Simulation summary

Calculations on the etch step *Ti + *OH + HBr(g) → *Ti-Br + H2O(g) (HBr turning OH into H2O; once the site has reacted with 1 HBr) on pristine (001) facet of anatase TiO2 (A = 1.28 nm² per surface cell) with rev-vdW-DF2//r²SCAN+rVV10 (remark: not checked against measurements; other bonds change too; the surface is metastable, as it has a lower form) yield an energy of reaction at the most favorable site found, from isolated reactants to desorbed products of -0.15 eV. Calculations on the reaction TaCp2(NH)* → TaCp2* + NH* on N-terminated ε-TaN(10-11) with optB88-vdW//rev-vdW-DF2 (remark: this method puts whole depositions too far uphill) yield a reaction energy for separately adsorbed reactants and products of -0.43 eV. With optB88-vdW//rev-vdW-DF2, we obtain for the reaction CO2* → CO* + O* on Ru/Si-terminated CsCl-type RuSi(110) precovered with 12.3 O per nm² (0.97 nm² cell) (remark: not checked against measurements; the surface itself rearranges; the layer rearranges into a lower form than its reference; the layer rearranges into a higher form than its reference, and a lower one may exist; the layer has a lower arrangement that the search missed; the search may have missed a lower arrangement of the layer; may include a further rebuilding of the surface) a reaction energy for separately adsorbed reactants and products of -0.43 eV. Calculations on the reaction BH2* → BH* + H* (decomposition of an adsorbed fragment; the group's H moves to a surface C atom that is bonded to its site) at the two atoms of one dimer (C-BH2 and bare C) on diamond(001)-2x1, H-covered except at the site (lateral cell area of 1.01 nm²) with RPBE//r²SCAN+rVV10 (remark: not checked against measurements; other bonds change too; the surface rearranged as it relaxed) yield a net energy change on reaction, ΔE of 0.40 eV.